compound; symmetry; case; method; remark; result
gaseous BCl3(thf); -; name: trichloro(tetrahydrofuran)boron; CCSD(T)//ωB97X-D3(BJ); not checked against measurements; "first vertical ionization energy 10.36 eV; IE_ad 9.75 eV; AEA (anion rearranges) 1.58 eV; E(neutral) − E(anion) at the rearranged anion geometry 4.71 eV"
the reaction CH3C(CH3)CH3* → CH3C(CH2)CH3* + H* on Hf/N-terminated HfN(100); -; -; harmonic transition-state theory on optB88-vdW//rev-vdW-DF2; the same calculation in rev-vdW-DF2 missed its lab check on barriers; "log₁₀ of the forward rate constant k_f (s⁻¹) at 200 °C 0.1; log₁₀ of the forward rate constant k_f (s⁻¹) at 300 °C 2.4; log₁₀ of the forward rate constant k_f (s⁻¹) at 400 °C 4.1; common logarithm of the rate constant of the back reaction in s⁻¹ per site, at 300 °C and unit coverages 2.3"
F-covered α-cristobalite SiO₂(101), 4.9 F per nm²; -; ligand transfer F* + SiF2Cl2 → Cl* + SiF3Cl, which hands Cl to a top Si atom (originally bonded to 3 O and 1 F), 1.63 nm^2 surface supercell; rev-vdW-DF2//r²SCAN+rVV10; not checked against measurements; "binding energy of the reactant on the surface before reaction (negative if bound) -0.28 eV; E_rxn, isolated reactants to isolated products -0.03 eV; E(adsorbed products) − E(separated reactants) -0.17 eV; desorption energy (E_des) of the gas-phase product 0.14 eV"
Ge diffusion along the Rh(111)/Ti-terminated TiN(111) coincidence interface; -; 16:13 lattice match, 13.9° rotation, strains of -0.4% and -0.4% in TiN; DFT (PBEsol); "the same calculation in r2SCAN missed its lab check; an idealized interface; metastable, as the host can rebuild around the defect"; ΔE(Ge_Rh–V_Rh) vs. the lowest-energy Ge configuration there 1.34 eV
wurtzite aluminum nitride; -; complex of a magnesium-for-aluminum substitution and an interstitial hydrogen atom (Mg_Al–Hᵢ), charge -1, spin 1/2, about Cs symmetry, nucleus: Al with 4 N at 1.87 to 1.92 Å and 1 H at 1.97 Å, 1.97 Å from the atom with the most spin, mean of 2 alike; hybrid DFT (HSE06); this charge is never the stable one; "aluminum-27 nuclear quadrupole coupling eQV_zz/h -1.72 MHz; asymmetry parameter η 0.43; Voronoi spin population of the atom 0.004 electrons; PAW-sphere s spin population of the atom -0.002 electrons; PAW-sphere p spin population of the atom -0.003 electrons; atomic d spin population ρ_d (PAW sphere) 0.007 electrons"
amorphous In-Ga oxide (In:Ga = 2:1); -; O atom (bonded to 1 In and 2 Ga at 1.83 to 2.19 Å), defect-free, quenched sample 3; r²SCAN with semicore states; "such values missed their lab check; a learned potential made the glass"; ¹⁷O quadrupolar coupling constant C_Q 6.21 MHz
bilayer of a-Al₂O₃ on top of a-InGa₃Zn₂O₈; -; "O atom (bonded to 2 Al at 1.76 to 1.78 Å and 1 Ga at 1.85 Å; 2.0 Å from the defect's centre; 0.5 Å into the amorphous Al2O3 from the interface) at an O vacancy (charge +2; 1.9 Å into the amorphous Al2O3 from the interface) in a stack"; HSE06 ΔSCF; "atoms' shifts narrowly missed their lab check; one small model of the interface"; O 1s core-level shift relative to the same atom in the defect-free structure 1.02 eV
hexagonal AlCTa₂; P6₃/mmc; Inᵢ diffusion; RPBE on r²SCAN geometries; "not checked against measurements; may be too low, as another hop didn't converge"; "activation energy for migration within the (001) plane 0.15 eV; upper bound on the barrier to 3D long-range migration, E_m 8.57 eV; highest saddle-point energy along the In diffusion path relative to bulk In 3.11 eV"
monoclinic hafnium oxide; P2₁/c; complex of an indium-for-hafnium substitution and a zirconium-for-hafnium substitution (InHf–ZrHf), charge 0, spin 1/2, about C1 symmetry, nucleus: O with 3 Hf at 2.16 to 2.25 Å and 1 In at 2.21 Å, 2.62 Å from the atom with the most spin; r²SCAN on HSE06 geometries; in a test radical the isotropic part was over 25% off the all-electron value; "a_iso(¹⁷O) -1.85 MHz; axial component of the ¹⁷O hyperfine tensor, (A∥ − A_iso)/2 -4.26 MHz"
4H-SiC; P63mc; vanadium (V, which isn't a vacancy) on Si's site next to interstitial H, 4H polytype, charge 0, spin 1, on the quasi-cubic site of Si, about Cs symmetry, nucleus: Si with 4 C at 1.84 to 1.90 Å, 3.15 Å from the atom with the most spin, mean of 2 alike; PBEsol on HSE06 geometries; the isotropic part lacks core polarization; "²⁹Si Fermi contact term -7.43 MHz; anisotropic ²⁹Si hyperfine constant b (A∥ = a + 2b) -0.54 MHz"
the gas-phase reaction TaCl4(Me-amd) → TaCl3(Me-amd) + Cl; -; Me-amd: N,N'-dimethylacetamidinato; a collision-limit estimate on r²SCAN-D4//PBE0-D3(BJ); not checked against measurements; "log10 of an upper bound on the high-pressure rate constant in s⁻¹ at 200 °C -25.1; log10 of an upper bound on the high-pressure rate constant in s⁻¹ at 300 °C -17.7; log10 of an upper bound on the high-pressure rate constant in s⁻¹ at 400 °C -12.6"
aqueous cleavage of the Si-Si bond of Si(OH)F-Si on an edge of a ten-atom silicon cage capped with H, as on a (100) face (a cluster model of silicon), by OH⁻ with N(CH₃)₄⁺; -; with 3 extra water molecules treated explicitly, 1 mol L⁻¹ preassembled etchant, via an associative pathway; r²SCAN-D4/SMD//B3LYP-D4; this method missed its lab check; Gibbs free energy of the product complex relative to the separated reactants at 25 °C -114.3 kJ/mol